First-principles data

r2SCAN ΔSCF on r2SCAN+rVV10 geometries gives a surface Zr atom (bonded to 6 O, and to O of the adsorbate; 1.1 Å below the adsorbate-free surface's top heavy atom) beside reacted acetic acid (split into C2H3O2 (on Zr) and H (on O)) on hydroxylated monoclinic ZrO2(001), with 7.5 bridging OH per nm² (coverage 0.93 per nm²) (remark: its lab check passed, but had no case like this; other products may be lower; less sure for a transition metal in a compound) a Zr 3d5/2 relative binding energy (substrate line set to zero) of 0.34 eV, a Zr 3d5/2 initial-state shift vs. the substrate line of 0.15 eV and a Zr 3d5/2 XPS shift due to final-state effects, measured from the substrate's own peak of 0.19 eV.